r2SCAN gives Y12Co6Sn (Im-3, no. 204) a net magnetic moment of 0.03 μB per atom. r2SCAN predicts that Sr2EuMoO6 (P21/c, no. 14) has a net magnetic moment of 0.70 μB per atom. r2SCAN+rVV10 predicts that KPaBr5 (C2/c) has a net magnetic moment of 0.00 μB per atom. r2SCAN predicts that V6PtAu (Pm-3) has a net magnetic moment of 0.00 μB per atom. r2SCAN gives La17Al4V9N33 (F-43m, no. 216) a net magnetic moment of 0.00 μB per atom. r2SCAN predicts that Ba2SbO5 (Pnma) has a net magnetic moment of 0.12 μB per atom. r2SCAN gives Ti2IrAu2 (Cmmm) a net magnetic moment of 0.00 μB per atom. r2SCAN gives LuTiGe (P4/nmm, no. 129) a net magnetic moment of 0.17 μB per atom. r2SCAN predicts that Cu3CoS4 (I-42m, no. 121) has a net magnetic moment of 0.20 μB per atom. r2SCAN predicts that HfRhIrIn (F-43m) has a net magnetic moment of 0.10 μB per atom. r2SCAN+rVV10 predicts that SrEuGeSe4 (Ama2, no. 40) has a net magnetic moment of 0.00 μB per atom. r2SCAN+U gives K2PuI4Cl2 (C2/m, no. 12) a net magnetic moment of 0.00 μB per atom.